Calculated properties

According to DFT (PBEsol), the (10-10) surface of Pd4Cu3Ga2 (space group P-3m1) (14.5 Å film) has a work function of 4.7 eV.
Measurements on bulk Ga0.5In0.5As (alloy, F-43m) find a band gap of 0.81 eV. At the DFT (PBEsol) level, the (110) surface of InGaAs2 (space group I-42d) (10.4 Å film) shows a theoretical band gap of 0.8 eV.